DFT results

At the r2SCAN+rVV10 level, BaGeF6 (space group R-3m) shows a mass per unit volume of 4.95 g/cm³, a formation energy with respect to competing phases of -125 meV per atom and a cohesive energy of 4.84 eV/atom. Experiment gives BaGeF6 (R-3m) a density of 4.56 g/cm³. According to DFT-r2SCAN, Ge2Te3 (space group R-3m) has a mass per unit volume of 6.13 g/cm³, a formation energy with respect to competing phases of 68 meV per atom, a cohesive energy of 2.90 eV/atom and a total DOS at the Fermi energy of 0.56 per eV per atom. According to DFT-r2SCAN, TlHf2C MAX phase has a mass per unit volume of 13.43 g/cm³, a formation energy with respect to competing phases of -44 meV per atom, a cohesive energy of 6.37 eV/atom and a total DOS at the Fermi energy of 0.23 per eV per atom. In the lab, TlHf2C (P63/mmc) shows a density of 13.65 g/cm³ (M2AX (211 MAX phase), theoretical density from lattice parameters). According to DFT-r2SCAN, GaZn3Mg6 (space group P6_3mc) has a mass per unit volume of 3.57 g/cm³, a formation energy with respect to competing phases of 27 meV per atom, a cohesive energy of 1.85 eV/atom and a total DOS at the Fermi energy of 0.28 per eV per atom. According to DFT-r2SCAN, CdTi3C2 (space group R3m) has a mass per unit volume of 5.81 g/cm³, a cohesive energy of 5.83 eV/atom and a total DOS at the Fermi energy of 0.319 per eV per atom. According to r2SCAN+rVV10, InZnSbTe (space group R3m) has a mass per unit volume of 5.64 g/cm³, a formation energy with respect to competing phases of 43 meV per atom and a cohesive energy of 2.73 eV/atom. At the DFT-r2SCAN level, ThY2Si12O4 (space group R-3m) shows a mass per unit volume of 3.84 g/cm³, a formation energy with respect to competing phases of 20 meV per atom and a cohesive energy of 5.68 eV/atom. At the r2SCAN+rVV10 level, Ga2MgAs2Te2S2 (space group R-3m) shows a mass per unit volume of 4.65 g/cm³, a formation energy with respect to competing phases of 41 meV per atom, a cohesive energy of 3.43 eV/atom and a total DOS at the Fermi energy of 0.03 per eV per atom. According to DFT-PBEsol, MoV3NbTi (space group R3m) has a mass per unit volume of 7.18 g/cm³, a formation energy with respect to competing phases of 27 meV per atom and a total DOS at the Fermi energy of 1.37 per eV per atom. According to DFT-r2SCAN, TiPbO3 (space group R-3c) has a mass per unit volume of 8.26 g/cm³ and a cohesive energy of 5.72 eV/atom. Experiment gives TiPbO3 (P4mm) a density of 7.9 g/cm³ (single crystal). According to DFT-r2SCAN, Pd3Te2 (space group Cmcm) has a mass per unit volume of 9.62 g/cm³, a formation energy with respect to competing phases of 63 meV per atom, a cohesive energy of 3.70 eV/atom and a total DOS at the Fermi energy of 0.52 per eV per atom. When it is measured, the density is 9.87 g/cm³ (Rh3Te2 type, X-ray density, X-ray diffraction). At the DFT-r2SCAN level, rhombohedral NbKO3 (space group R3m) shows a mass per unit volume of 4.60 g/cm³, a formation energy with respect to competing phases of -65 meV per atom and a cohesive energy of 5.92 eV/atom. In the lab, NbKO3 (Amm2) shows a density of 4.59 g/cm³ (298 K). At the DFT-r2SCAN level, GdNbO3 (space group P21) shows a mass per unit volume of 7.62 g/cm³ and a cohesive energy of 7.05 eV/atom. At the r2SCAN+U level, NiTiB2O6 (space group R-3) shows a mass per unit volume of 4.15 g/cm³ and a formation energy with respect to competing phases of -8 meV per atom. At the DFT-r2SCAN level, Mo2ZnCdN4 (space group P-3m1) shows a mass per unit volume of 8.42 g/cm³, a formation energy with respect to competing phases of 103 meV per atom, a cohesive energy of 4.41 eV/atom and a total DOS at the Fermi energy of 0.05 per eV per atom. At the r2SCAN+rVV10 level, Al3CdSiN5 (space group P2_1) shows a mass per unit volume of 4.42 g/cm³, a formation energy with respect to competing phases of 39 meV per atom and a cohesive energy of 5.42 eV/atom. According to r2SCAN+rVV10, BeZnS2 (space group P-4m2) has a mass per unit volume of 3.43 g/cm³, a formation energy with respect to competing phases of 31 meV per atom and a cohesive energy of 4.01 eV/atom. According to vdW-DF-cx, Ga3Zn2 (space group I4/mmm) has a mass per unit volume of 6.85 g/cm³, a formation energy with respect to competing phases of 41 meV per atom and a total DOS at the Fermi energy of 0.36 per eV per atom. At the DFT-r2SCAN level, AgSn3 (space group Pmmm) shows a mass per unit volume of 7.76 g/cm³, a formation energy with respect to competing phases of 154 meV per atom, a cohesive energy of 3.01 eV/atom and a total DOS at the Fermi energy of 0.40 per eV per atom. According to DFT-r2SCAN, 6H-MgRbH3 has a mass per unit volume of 2.62 g/cm³, a formation energy with respect to competing phases of -13 meV per atom and a cohesive energy of 2.23 eV/atom. At the DFT-r2SCAN level, IrRe (space group P-3m1) (nonmagnetic calculation) shows a mass per unit volume of 21.81 g/cm³, a cohesive energy of 7.48 eV/atom and a total DOS at the Fermi energy of 0.784 per eV per atom. At the r2SCAN+D4 level, AsP (space group Pnma) shows a mass per unit volume of 4.06 g/cm³ and a formation energy with respect to competing phases of 41 meV per atom. According to DFT (LDA), AgBaP3 (space group R-3m) has a mass per unit volume of 4.65 g/cm³, a formation energy with respect to competing phases of 185 meV per atom and a total DOS at the Fermi energy of 0.05 per eV per atom. According to DFT-r2SCAN, fcc Cu has a mass per unit volume of 9.23 g/cm³, a formation energy with respect to competing phases of 0 meV per atom, a cohesive energy of 3.89 eV/atom and a total DOS at the Fermi energy of 0.28 per eV per atom. In experiments on it, the density is 8940 kg/m³ (annealed) and the cohesive energy is 337 kJ/mol, or 3.49 eV per atom (fcc, 0 K).